Within LDA, MoTiC (#156) is found to have a density of states within about 0.2 eV of the Fermi level of 0.670 states/eV per atom and a mean Fermi velocity of 2.017 10⁵ m/s. Within GGA-PBEsol, SnPb (#51) is found to have a density of states within about 0.2 eV of the Fermi level of 0.181 states/eV per atom. Within LDA, a (11-20) slab of TaSiC2 (#160) (4.8 Å film) is found to have a density of states within about 0.2 eV of the Fermi level of 0.317 states/eV per atom. A (11-20) slab of aluminum diboride (#191) (9.0 Å film) was studied in GGA-PBEsol, where its density of states within about 0.2 eV of the Fermi level equals 0.176 states/eV per atom. A (001) slab of Al2Zn (#71) (16.9 Å film) was studied in PBE+D3, where its density of states within about 0.2 eV of the Fermi level equals 0.370 states/eV per atom. InBP2 (#160) was studied in LDA, where its density of states within about 0.2 eV of the Fermi level equals 0.108 states/eV per atom. Within RPBE, a sheet of VOCl (Pmmn) (2 layers) is found to have a density of states within about 0.2 eV of the Fermi level of 0.761 states/eV per atom, a spin polarisation near the Fermi level of 100 % and a largest spin moment on one atom of 1.511 μB. A (11-20) film of HgIn (about 7 Å thick) was studied in LDA, where its density of states within about 0.2 eV of the Fermi level equals 0.477 states/eV per atom. Sn4Pt (#68) was studied in LDA, where its density of states within about 0.2 eV of the Fermi level equals 0.336 states/eV per atom. A (001) slab of Mo2WSi6 (about 10 Å thick ({100} on the underlying tetragonal axes)) was studied in GGA-PBE, where its density of states within about 0.2 eV of the Fermi level equals 0.500 states/eV per atom. A (0001) slab of sodium (#194) (15.5 Å film) was studied in RPBE, where its density of states within about 0.2 eV of the Fermi level equals 0.494 states/eV per atom. Within GGA-PBEsol, a (0001) slab of AlZr3 (about 10 Å thick, with Nb for the outermost Zr) is found to have a density of states within about 0.2 eV of the Fermi level of 1.124 states/eV per atom. A (10-10) slab of Nb2TiCN2 (#164) (5.4 Å film) was studied in GGA-PBE, where its density of states within about 0.2 eV of the Fermi level equals 0.533 states/eV per atom. Within r²SCAN, a (110) slab of cobalt aluminide (about 8 Å thick) is found to have a density of states within about 0.2 eV of the Fermi level of 0.594 states/eV per atom. Fe2CoNi (P4/mmm) was studied in LDA, where its density of states within about 0.2 eV of the Fermi level equals 1.284 states/eV per atom, its mean Fermi velocity equals 2.237 10⁵ m/s, its spin polarisation near the Fermi level equals -76.21 % and its largest spin moment on one atom equals 2.654 μB. Within WC, a (100) slab of ZrTi (about 8 Å thick ({11-20} on the underlying hexagonal axes), with Nb for the outermost Ti) is found to have a density of states within about 0.2 eV of the Fermi level of 1.354 states/eV per atom. A (100) slab of Cu4Ni (#12) (10.7 Å film) was studied in r²SCAN, where its density of states within about 0.2 eV of the Fermi level equals 0.456 states/eV per atom. Within GGA-PBEsol, a (10-10) film of PtTe (about 7 Å thick, with Se for the outermost Te) is found to have a density of states within about 0.2 eV of the Fermi level of 0.642 states/eV per atom. A (10-10) slab of VWN2 (#164) (4.9 Å film) was studied in WC, where its density of states within about 0.2 eV of the Fermi level equals 0.618 states/eV per atom. PtBi2 (I4/mmm) was studied in LDA, where its density of states within about 0.2 eV of the Fermi level equals 0.449 states/eV per atom and its mean Fermi velocity equals 7.468 10⁵ m/s. Within GGA-PBEsol, a (110) slab of scandium nitride (about 10 Å thick, with Ta for the outermost Sc) is found to have a density of states within about 0.2 eV of the Fermi level of 0.477 states/eV per atom. A (110) slab of TaTiSi4 (about 8 Å thick (on the ordered crystal's own axes), with Ge for the outermost Si) was studied in GGA-PBEsol, where its density of states within about 0.2 eV of the Fermi level equals 0.537 states/eV per atom. A (0001) slab of hexagonal diamond tin (15.4 Å film, hydrogen-capped) was studied in LDA, where its density of states within about 0.2 eV of the Fermi level equals 0.028 states/eV per atom. Within r²SCAN, a (010) slab of NiCoSi2 (about 12 Å thick (on the ordered crystal's own axes), with Ru for the outermost Co) is found to have a density of states within about 0.2 eV of the Fermi level of 0.338 states/eV per atom. Within LDA, a (11-20) slab of Al4NiRu (#166) (8.1 Å film) is found to have a density of states within about 0.2 eV of the Fermi level of 0.469 states/eV per atom. Within r²SCAN, a (010) slab of NbTiO4 (#65) (13.5 Å film) is found to have a density of states within about 0.2 eV of the Fermi level of 0.545 states/eV per atom. Within GGA-PBEsol, a two-dimensional crystal of MoSeTe (#62) (3 layers) (remark: doubtful) is found to have a density of states within about 0.2 eV of the Fermi level of 0.249 states/eV per atom. Within GGA-PBE, a (110) slab of GaLi2PTe (about 10 Å thick (on the ordered crystal's own axes), with Ag for the outermost Li) is found to have a density of states within about 0.2 eV of the Fermi level of 0.300 states/eV per atom. Within GGA-PBEsol, the (0001) surface of Ni3S2 (R32) (7.0 Å film) is found to have a density of states within about 0.2 eV of the Fermi level of 1.090 states/eV per atom. Within LDA, a (100) slab of Al3GaIn2As6 (#12) (20.4 Å film) is found to have a density of states within about 0.2 eV of the Fermi level of 0.353 states/eV per atom. A (110) slab of cadmium oxide (about 14 Å thick, with Cu for the outermost Cd) was studied in PBE+D2, where its density of states within about 0.2 eV of the Fermi level equals 0.320 states/eV per atom. The (11-20) surface of ZrNbC2 (R-3m) (4.8 Å film) was studied in optB88-vdW, where its density of states within about 0.2 eV of the Fermi level equals 0.560 states/eV per atom.